According to MACE-MPA-0 (machine-learned potential), Zn3GaAlSe6 (#160) has an E_f of -0.7 eV per atom.

At the GGA-PBEsol level, ordered K0.5Rb0.5ClF (#63) (remark: doubtful) shows a hole effective mass (harmonic mean over directions) of 3.195 m₀.

According to OFR2, YRhC2 (#38) (-2% axial strain in the [010] direction) has a calculated band-gap energy of 0.0 eV.

At the DFT-LDA level, P2Se3 (#164) shows an elastic stiffness c44 of 12.93 GPa and a Hill-averaged Poisson ratio of 0.268.

According to HSE, CuAlSeS (#8) has an enthalpy of mixing ΔH_mix from the P3m1 end members CuAlSe2 and CuAlS2 of 16.11 meV per atom.

According to HSE, ordered Si0.5Ge0.5 (#38) has a calculated band-gap energy of 1.0 eV. Experiment gives Si0.5Ge0.5 (alloy, amorphous) an optical gap of 1.45 eV (film, hydrogenated a-Si,Ge:H, about 50 at.% Ge, glow discharge, Tauc plot).

According to r²SCAN, L12 Pd3Sn (#221) (+3.6% (001) biaxial strain, out-of-plane dimension fixed) (remark: without LO-TO splitting) has a highest optical phonon frequency at Γ of 167 cm⁻¹.

According to HSE, NbWRu6Si4 (#139) (-1% axial strain in the [001] direction) has a volume of 13 Å³ per atom.

At the r²SCAN level, InAl2P3 (#119) (at 8 GPa) shows a relative change in volume ΔV/V0 of -7.797 %.

According to HSE, Mg2HfZn3 (#123) has an E_f of -0.1 eV per atom.

According to r²SCAN, Mn2Sn (#129) has a magnetization M of 2.5 μB per atom. In experiments on Mn2Sn (P63/mmc), the saturation moment per atom is 0.9 μB.

At the OFR2 level, Pt2AuZn3 (#123) (at 4.5 GPa) shows an average DOS within approximately ±0.2 eV of the Fermi level of 0.258 states/eV per atom.